Calculated properties

With PET-MAD-S 1.6+D3(BJ) (machine-learned potential), we obtain for a sheet of BiSbTe3 (space group R3m) (2 layers) a cleaving energy of 0.4 J/m². Calculations on V_Sn^0 (site 3 of 4) in Si3GeSn2 (space group P1) (24-atom cell, from the pure elements) with DFT (PBEsol) (remark: doubtful) yield a defect formation energy of 2.0 eV. With PET-OMat-S (machine-learned potential), we obtain for GaIn3S6 (space group R3) a transverse acoustic velocity vT in polycrystalline form of 2.208 km/s and a Debye temperature from elastic wave velocities of 264.7 K. With DFT-LDA, we obtain for a neutral In vacancy in Ti4In2CN (space group P-3m1) (32-atom cell, from the pure elements) (remark: doubtful: it includes the strain energy of another functional's geometry) a defect formation energy of 2.7 eV. With DFT-LDA, we obtain for the (001) surface of RuCoAl2 (space group P21) (9.3 Å film) a density of electronic states g(E) within roughly 0.2 eV on either side of the Fermi level of 1.086 states/eV per atom. Calculations on ZnCoRuGe(110) (space group F-43m) (8.2 Å film) with DFT (PBEsol) yield a calculated E_gap of 0.0 eV. With r2SCAN meta-GGA, we obtain for Ga2NP(11-20) (space group P3m1) (7.0 Å film) a calculated minimum direct band gap of 1.391 eV. With r2SCAN meta-GGA, we obtain for Ni5PtSi3 (space group Amm2) (remark: doubtful: it includes the strain energy of another functional's geometry) a heat of formation of -0.5 eV/atom.